First-principles data

HSE06 hybrid DFT gives LiNaPb2Br5Cl in P1 an average bond length from Br to its 4 closest atoms of 2.972 Å.